Calculated properties

Q: What does GGA-PBEsol give for HgZnSeTe (R3m)?
A: The G<sub>Hill</sub> is 17.06 GPa, the Young's modulus (Voigt–Reuss–Hill average) is 45.79 GPa, the C<sub>11</sub> is 70.67 GPa, the C<sub>12</sub> is 34.48 GPa, the C<sub>13</sub> is 34.66 GPa and the C<sub>33</sub> is 88.85 GPa.

Task: estimate the GGA-PBEsol result for AlBP<sub>2</sub> (P3m1).
Answer: G<sub>Hill</sub> 72.01 GPa, Young's modulus (Voigt–Reuss–Hill average) 176.9 GPa, C<sub>11</sub> 201.4 GPa, C<sub>12</sub> 48.99 GPa and C<sub>13</sub> 46.55 GPa